{"formula": "Zn-doped BAs (F-43m, 3.12% of B sites substituted, 1.1×10²¹ cm⁻³)", "case": "periodic array of neutral dopants, at the undoped r2SCAN lattice, site symmetry -43m", "xc": "r2SCAN meta-GGA", "remark": "not checked against measurements", "mean NN distance dNN of Zn [angstrom]": 2.261, "distance of Zn from the ideal lattice position [angstrom]": 0.00, "avg. NN bond length of the replaced host atom (undoped) [angstrom]": 2.072}
{"formula": "gas-phase reaction NiCl2(CO) → NiCl2 + CO", "xc": "CCSD(T)//PBE0-D3(BJ)", "remark": "a ground state's spin is unsure; the program warned about an electronic state", "ΔH_diss(298 K) of the bond [kJ mol⁻¹]": 51.4}
{"formula": "P-substituted CdTe (F-43m, 3.12% P occupancy on the Te site, 4.5×10²⁰ cm⁻³)", "case": "periodic array of neutral dopants, at the undoped r2SCAN+rVV10 lattice, no spin-orbit coupling", "xc": "TASK on r2SCAN geometries", "remark": "the same calculation in HSE06 missed its lab check", "calculated Eg(doped) − Eg(undoped), taken between host-like band edges [eV]": -0.031}
{"formula": "*SiHC(CH3)(NCH3)2 → *SiC(CH3)(NCH3)2 + *H over Co(0001)", "xc": "rev-vdW-DF2", "remark": "this method missed its lab check", "activation energy from the adsorbed reactant [eV]": 0.06}
{"formula": "a free-standing (001) film of 6 cation layers cut from polar orthorhombic (Pca21) ZrO2", "case": "polar axis c, 1×2 cell, with 2 × (OH⁻ added on the positive face and H⁺ added on the negative face), doped with 1 Ce for Zr per 53 Å² cell, dopants in the middle layers", "xc": "PBEsol on r2SCAN+rVV10 geometries", "remark": "not checked against measurements; sensitive to the arrangement of H; its sign can depend on which middle layer the dopants took", "change in vacuum-level offset upon doping (positive-polarization face minus negative-polarization face) [eV]": 0.20}
{"formula": "NTi2", "sg": "P42/mnm, no. 136", "case": "solute Nb atoms, rich limits set by the pure elements or spontaneous vacancies, ignoring other compounds", "xc": "RPBE on r2SCAN geometries", "remark": "not checked against measurements", "equilibrium Ea for interstitial diffusion from the ground-state site, Ti-rich [eV]": 5.89, "equilibrium Ea for interstitial diffusion from the ground-state site, N-rich [eV]": 7.67}
{"formula": "Mo_Ta in TaSi2(10-12) (Si-terminated, site depth 0.8 Å)", "xc": "rev-vdW-DF2", "closest molybdenum–tantalum contact distance [angstrom]": 3.12}
{"formula": "non-crystalline In–Ga–Zn oxide with [In]:[Ga]:[Zn] = 2:1:1", "case": "Ga atom (bonded to 4 O; 3.73 Å from the defect) at an O vacancy holding one H (charge -1; as H on metal; the missing O was bonded to 3 In and 1 Zn; nearest metals Zn at 1.7 Å, In at 1.9 Å, In at 2.0 Å, In at 2.4 Å and Ga at 3.7 Å)", "xc": "HSE06 on r2SCAN geometries", "remark": "such values missed their lab check; a learned potential made the glass; it may ionize in a larger cell; metals trap two of the electrons, and in HSE06 such forms are almost never as stable as charge +1", "⁷¹Ga QCC (C_Q) [MHz]": -10.6}
{"formula": "reaction Ni(CH2CHCH2)(Cp)* → Ni(cyclo[CCHCHCHCH])(CH2CHCH2)* + H* on Ni/Si-terminated NiSi(111) precovered with 4.3 I per nm²", "case": "1.16 nm² cell", "xc": "harmonic transition-state theory on rev-vdW-DF2", "remark": "this method missed its lab check on clean surfaces' barriers; the layer rearranges into a higher form than its reference, and a lower one may exist; the barrier may be too high, as the path starts above the reactants' lowest state; may be too fast, as any rise to the separated fragments isn't counted", "decadic logarithm of the forward rate coefficient in s⁻¹ at 200 °C": 5.6, "decadic logarithm of the forward rate coefficient in s⁻¹ at 300 °C": 7.0, "decadic logarithm of the forward rate coefficient in s⁻¹ at 400 °C": 8.0}
{"formula": "m-HfO2", "case": "complex formed by an interstitial H atom and substitutional W on the Hf site, net spin 1 μB at charge 0 and 2 μB at charge -1", "xc": "DD-r2SCAN", "E(0/1-) - E_VBM [eV]": 5.02, "E_CBM - E(0/1-) [eV]": 1.56}
{"formula": "amorphous In-Zn-O with In:Zn = 1:3", "case": "Zn atom (with a share of the trapped electrons; neighbours O at 1.96 and 1.98 Å; nearest metal Zn at 2.53 Å; 1.5 Å from the defect) at an O vacancy (charge 0; the missing O was bonded to 4 Zn; nearest metals Zn at 1.2 Å, Zn at 1.5 Å, Zn at 2.6 Å, Zn at 3.0 Å and Zn at 3.0 Å)", "xc": "LAK ΔSCF on r2SCAN geometries", "remark": "not checked against measurements; a learned potential made the glass; it may ionize in a larger cell; includes a lasting rearrangement of the glass", "XPS chemical shift ΔEb of the Zn 2p level relative to its mean in the defect-free film [eV]": 0.06}
{"formula": "bare, unpassivated (0001) surface of the α polymorph of Al2O3", "case": "C atom (bonded to 3 H and N; one of 6 alike) of intact adsorbed Al(NMe2)3, coverage 0.73 per nm²", "xc": "r2SCAN ΔSCF on r2SCAN+rVV10 geometries", "remark": "not checked against measurements; partly dissociated, with a bond stretched by over 18%", "C 1s binding energy shift relative to C bonded to 3 H and N in gas-phase Al(NMe2)3 [eV]": -0.46, "initial-state part of the C 1s shift (relative to C bonded to 3 H and N in gaseous Al(NMe2)3) [eV]": 0.49, "final-state (screening) part of the C 1s shift (relative to C bonded to 3 H and N in gaseous Al(NMe2)3) [eV]": -0.95}